DFT results

clean TiN(100), reaction MoCl5 → MoCl4* + Cl* at a full inhibitor layer of butyltrihydroxysilane (bound by Si(nBu)(OH)3 → SiC4H11O3* + ½ H2; 5.6 per nm²), 1.78 nm² cell, gas at 10 Pa by transition-state theory on r2SCAN+rVV10 (remark: not checked against measurements; a surface atom is drawn up, over an unknown barrier; from a constrained structure, not a true saddle; with estimated vibrations) → log10 of the reactive sticking coefficient at 400 °C -37.0
the gas-phase protolysis Ru(dmpd)2 + HCl → Ru(dmpd)Cl + Hdmpd, Hdmpd: 2,4-dimethyl-1,3-pentadiene, dmpd: 2,4-dimethylpentadienyl by transition-state theory with Eckart tunneling on ωB97M-V//ωB97X-D3(BJ) (remark: this method missed its lab check on rates) → log10 of the per-collision reaction probability at 100 °C in the high-pressure limit -10.4, log10 of the per-collision reaction probability at 200 °C in the high-pressure limit -9.1, log10 of the per-collision reaction probability at 300 °C in the high-pressure limit -8.2, log10 of the per-collision reaction probability at 400 °C in the high-pressure limit -7.6
gas-phase reaction MoH2Cp2 + Si(NH2)4 → MoH2(NHSi(NH2)3)Cp + CpH, second reactant: a molecular model of an amino group; surface modeled: silicon nitride by transition-state theory with Eckart tunneling on ωB97M-V//ωB97X-D3(BJ) (remark: not checked against measurements; another of the model's groups binds in the highest saddle, which may lie too low) → log10 of the per-collision reaction probability at 100 °C in the high-pressure limit -29.7, log10 of the per-collision reaction probability at 200 °C in the high-pressure limit -24.8, log10 of the per-collision reaction probability at 300 °C in the high-pressure limit -21.6, log10 of the per-collision reaction probability at 400 °C in the high-pressure limit -19.2
protonolysis reaction TaF$_{5}$(g) + HCOOH(g) → Ta(HCOO)F$_{4}$(g) + HF(g) by transition-state theory with Eckart tunneling on ωB97M-V//ωB97X-D3(BJ) (remark: this method missed its lab check on rates; overstated, as the saddle lies below the reactants) → log10 of the per-collision reaction probability at 100 °C in the high-pressure limit -4.1, log10 of the per-collision reaction probability at 200 °C in the high-pressure limit -4.4, log10 of the per-collision reaction probability at 300 °C in the high-pressure limit -4.5, log10 of the per-collision reaction probability at 400 °C in the high-pressure limit -4.6
bare (0001) face of ruthenium, reaction MoO2Cl2 → MoO2Cl* + Cl* at a full inhibitor layer of (dimethylamino)trimethylsilane (bound by SiMe3(NMe2) → SiC5H14N* + ½ H2; 1.9 per nm²), less one molecule per cell,, 1.57 nm² cell, gas at 10 Pa by transition-state theory on r2SCAN+rVV10 (remark: not checked against measurements; an upper limit; with estimated vibrations) → log10 of the reactive sticking coefficient at 400 °C 0.0
gas-phase reaction HCl + SiH3OSiOSiH3 → SiHCl(OSiH3)2, second reactant: a molecular model of a twofold Si, which is a silylene; surface modeled: silica by transition-state theory with Eckart tunneling on ωB97M-V//ωB97X-D3(BJ) (remark: not checked against measurements) → log10 of the per-collision reaction probability at 100 °C in the high-pressure limit -11.5, log10 of the per-collision reaction probability at 200 °C in the high-pressure limit -9.9, log10 of the per-collision reaction probability at 300 °C in the high-pressure limit -8.9, log10 of the per-collision reaction probability at 400 °C in the high-pressure limit -8.1
bare (110) face of tungsten, reaction MoCl5 → MoCl4* + Cl* at a full inhibitor layer of trimethylamine (bound by NMe3 → C3H8N* + ½ H2; 3.4 per nm²), less one molecule per cell,, 1.48 nm² cell, gas at 10 Pa by transition-state theory on rev-vdW-DF2//r2SCAN+rVV10 (remark: not checked against measurements; an unconfirmed saddle; with estimated vibrations) → log10 of the reactive sticking coefficient at 400 °C 0.0
WCl$_{6}$ + Al(C$_{2}$H$_{5}$)$_{3}$ → W(C$_{2}$H$_{5}$)Cl$_{5}$ + Al(C$_{2}$H$_{5}$)$_{2}$Cl (gas-phase ligand exchange) by transition-state theory with Eckart tunneling on ωB97M-V//ωB97X-D3(BJ) (remark: not checked against measurements) → log10 of the per-collision reaction probability at 100 °C in the high-pressure limit -14.9, log10 of the per-collision reaction probability at 200 °C in the high-pressure limit -13.1, log10 of the per-collision reaction probability at 300 °C in the high-pressure limit -11.9, log10 of the per-collision reaction probability at 400 °C in the high-pressure limit -11.0
the gas-phase reaction MoCl5 + cyclo[OSiH2OSiH2OSiH2] → Mo(OSiH2OSiH2OSiH2Cl)Cl4, second reactant: a molecular model of a siloxane ring of three Si; surface modeled: silica by transition-state theory with Eckart tunneling on ωB97M-V//ωB97X-D3(BJ) (remark: not checked against measurements) → log10 of the per-collision reaction probability at 100 °C in the high-pressure limit -13.1, log10 of the per-collision reaction probability at 200 °C in the high-pressure limit -11.6, log10 of the per-collision reaction probability at 300 °C in the high-pressure limit -10.6, log10 of the per-collision reaction probability at 400 °C in the high-pressure limit -9.9
bare (110) face of molybdenum, reaction MoCl5 → MoCl4* + Cl* at a full inhibitor layer of pivalic acid (bound by tBuCOOH → C5H9O* + O* + ½ H2; 2.6 per nm²), less one molecule per cell,, 1.54 nm² cell, gas at 10 Pa by transition-state theory on r2SCAN+rVV10 (remark: not checked against measurements; an upper limit; with estimated vibrations) → log10 of the reactive sticking coefficient at 400 °C 0.0
protonolysis channel of the gas-phase WCl₅ + (CH₃)₂NNH₂ reaction leading to W(CH₃N(CH₃)NH)Cl₄ + HCl by transition-state theory with Eckart tunneling on ωB97M-V//ωB97X-D3(BJ) (remark: this method missed its lab check on rates; overstated, as the saddle lies below the reactants; strong spin-orbit coupling is left out) → log10 of the per-collision reaction probability at 100 °C in the high-pressure limit -1.6, log10 of the per-collision reaction probability at 200 °C in the high-pressure limit -2.6, log10 of the per-collision reaction probability at 300 °C in the high-pressure limit -3.2, log10 of the per-collision reaction probability at 400 °C in the high-pressure limit -3.5
silyl-transfer reaction Al(CH$_{3}$)$_{2}$Cl + SiH$_{4}$ → Al(SiH$_{3}$)(CH$_{3}$)Cl + CH$_{4}$ in the gas phase by transition-state theory with Eckart tunneling on ωB97M-V//ωB97X-D3(BJ) (remark: not checked against measurements) → log10 of the per-collision reaction probability at 100 °C in the high-pressure limit -24.6, log10 of the per-collision reaction probability at 200 °C in the high-pressure limit -20.3, log10 of the per-collision reaction probability at 300 °C in the high-pressure limit -17.4, log10 of the per-collision reaction probability at 400 °C in the high-pressure limit -15.3
protonolysis reaction NbCl$_{5}$(g) + CH$_{3}$OH(g) → Nb(CH$_{3}$O)Cl$_{4}$(g) + HCl(g) by transition-state theory with Eckart tunneling on ωB97M-V//ωB97X-D3(BJ) (remark: this method missed its lab check on rates) → log10 of the per-collision reaction probability at 100 °C in the high-pressure limit -4.2, log10 of the per-collision reaction probability at 200 °C in the high-pressure limit -4.3, log10 of the per-collision reaction probability at 300 °C in the high-pressure limit -4.3, log10 of the per-collision reaction probability at 400 °C in the high-pressure limit -4.3
gas-phase reaction HN(CH3)2 + Si(OH)3(Si(OH)3) → SiH(OH)3 + Si(OH)3(N(CH3)2), second reactant: a molecular model of an oxygen vacancy, which is an Si-Si bond; surface modeled: silica by transition-state theory with Eckart tunneling on ωB97M-V//ωB97X-D3(BJ) (remark: not checked against measurements) → log10 of the per-collision reaction probability at 100 °C in the high-pressure limit -13.9, log10 of the per-collision reaction probability at 200 °C in the high-pressure limit -12.4, log10 of the per-collision reaction probability at 300 °C in the high-pressure limit -11.4, log10 of the per-collision reaction probability at 400 °C in the high-pressure limit -10.7
amorphous Si3N4 with 4.3 NH2 and 4.3 NH per nm², reaction N-H* + Hf(OiPr)4 → N-Hf(OiPr)3* + iPrOH (Hf(OiPr)4 = tetraisopropoxohafnium) at a full inhibitor layer of acetylacetone (enol) (bound by Hacac + NH2* → C5H7O2* + NH3; 3.4 per nm²), 1.16 nm² cell, gas at 10 Pa by transition-state theory on rev-vdW-DF2//r2SCAN+rVV10 (remark: not checked against measurements; from a constrained structure, not a true saddle; its edge-sharing tetrahedra may be unusually reactive; one patch of a glass that a learned potential made; the slab has a lower form; with estimated vibrations) → log10 of the reactive sticking coefficient at 250 °C -53.3
TaBr$_{5}$ + Si$_{2}$H$_{6}$ → TaHBr$_{4}$ + SiH$_{3}$SiH$_{2}$Br (gas-phase ligand exchange) by transition-state theory with Eckart tunneling on ωB97M-V//ωB97X-D3(BJ) (remark: not checked against measurements) → log10 of the per-collision reaction probability at 100 °C in the high-pressure limit -14.5, log10 of the per-collision reaction probability at 200 °C in the high-pressure limit -12.5, log10 of the per-collision reaction probability at 300 °C in the high-pressure limit -11.2, log10 of the per-collision reaction probability at 400 °C in the high-pressure limit -10.3